Calculated properties

According to r²SCAN on r²SCAN+rVV10 geometries, intact adsorbed MeSO3H on bare Co(0001) (coverage 1.19 per nm²) (remark: at best metastable, as a reacted form is lower) has an adsorbate-modified work function of 5.29 eV.